With PBE, we obtain for L10 NiPd (space group P4/mmm) a mean density of states in a window of roughly ±0.2 eV centred on E$_F$ of 1.671 states/eV per atom, a ⟨v$_F$⟩ of 2.715 10⁵ m/s, a DOS spin polarization near E$_F$ of -76.99 % and a largest on-site spin moment of 0.774 Bohr magnetons. Calculations on Pb$_2$Si$_3$Ge$_5$ (space group R3m) (lattice parameters set to Sn$_2$Si$_3$Ge$_5$ values) with r2SCAN+rVV10 yield a mean density of states in a window of roughly ±0.2 eV centred on E$_F$ of 0.112 states/eV per atom. With PBE, we obtain for Sr$_2$PtPd$_3$As$_4$ (space group Cm) ((001) in-plane biaxial strain of +2.4%) a mean density of states in a window of roughly ±0.2 eV centred on E$_F$ of 0.441 states/eV per atom, a ΔE vs. the undeformed cell of 10.07 meV per atom and an average of the two in-plane principal stresses (tension taken as positive) of 3.126 GPa. With r2SCAN+SOC, we obtain for Au2PbP2 (space group Cmcm) a mean density of states in a window of roughly ±0.2 eV centred on E$_F$ of 0.294 states/eV per atom. Calculations on IrCuAl$_6$ (space group P$\bar{6}$m2) (under an applied pressure of 2.5 GPa) with BLYP yield a mean density of states in a window of roughly ±0.2 eV centred on E$_F$ of 0.325 states/eV per atom. Calculations on TiCoNiAg (space group P4mm) with PBE yield a mean density of states in a window of roughly ±0.2 eV centred on E$_F$ of 0.389 states/eV per atom, a ⟨v$_F$⟩ of 2.576 10⁵ m/s, a DOS spin polarization near E$_F$ of -16.76 %, a largest on-site spin moment of 0.356 Bohr magnetons, a Drude plasma energy ħω_p averaged over directions of 2.488 eV and a Drude ħω_p (ab-plane component) of 2.401 eV. Calculations on TaSiC$_2$ (space group P3m1) ((0001) in-plane biaxial strain of +2.25%) with r²SCAN yield a mean density of states in a window of roughly ±0.2 eV centred on E$_F$ of 0.166 states/eV per atom. With PBEsol, we obtain for AuCr$_2$GaO$_4$ (space group C2/m) ((001) in-plane biaxial strain of -2%) (remark: not the ground state) a mean density of states in a window of roughly ±0.2 eV centred on E$_F$ of 0.178 states/eV per atom, a DOS spin polarization near E$_F$ of 18.87 %, a largest on-site spin moment of 2.263 Bohr magnetons, a ΔE vs. the undeformed cell of 8.673 meV per atom and an average of the two in-plane principal stresses (tension taken as positive) of -6.359 GPa. With r²SCAN, we obtain for Hf2ZrCN2 (space group P-3m1) a mean density of states in a window of roughly ±0.2 eV centred on E$_F$ of 0.260 states/eV per atom. With PBE, we obtain for PtNi$_3$SiGe$_3$ (space group Pm) (strained +3% in shear between [100] and [010]) a mean density of states in a window of roughly ±0.2 eV centred on E$_F$ of 0.354 states/eV per atom, a ΔE vs. the undeformed cell of 3.719 meV per atom and a shear stress component of 2.802 GPa. With PBE, we obtain for ZrTiVN$_3$ (space group P3m1) (uniaxial [1$\bar{1}$00] strain of -0.8%) a mean density of states in a window of roughly ±0.2 eV centred on E$_F$ of 0.515 states/eV per atom. Calculations on Ba$_2$HfReO$_6$ (space group P4/mmm) with LDA yield a mean density of states in a window of roughly ±0.2 eV centred on E$_F$ of 0.238 states/eV per atom.